Crystal; Space group; Method; Net magnetic moment [μB/atom]; measured
NpYSr₂O₆; P2₁/c, #14; r²SCAN+U; 0.00; -
MnSe₂; Cmce, #64; r²SCAN+rVV10; 1.00; MnSe2 (P-3m1): saturation moment per atom 1.3 μB (monolayer, film, approximate, MBE-grown on GaSe-seeded GaAs)
MnFe7(PO4)8; Pm; r²SCAN+U; 0.02; -
SnCr₂CdO₆; R3, #146; r²SCAN+U; 0.00; -
CrMn₂F₆; P4₂/mnm, #136; r²SCAN+U; 0.00; -
Na3Fe2Cl8; C2/m; r²SCAN+U+rVV10; 0.69; -
Pu₃Br₇Cl; P3m1, #156; r²SCAN+rVV10; 1.45; -
Ni₄TiSc₂Ge₄; Immm, #71; DFT (r2SCAN); 0.04; -
BaCa3Ga2; Cmmm; DFT (r2SCAN); 0.00; -
Np₃KCs₂S₈; R3m, #160; r²SCAN+rVV10; 0.57; -
CoKP₃O₉; P6̄c2, #188; r²SCAN+U; 0.00; -
LiNbO3-type SnMnO₃; -; r²SCAN+U; 0.00; -
NiP₄O₁₁; P2₁/c, #14; r²SCAN+U; 0.12; -
Na2CeNpCl8; P-1; r²SCAN+U; 0.42; -
MnRhAs2; P-3m1; DFT (r2SCAN); 1.05; -
AgPuS₂O₈; C2/m, #12; r²SCAN+U; 0.42; -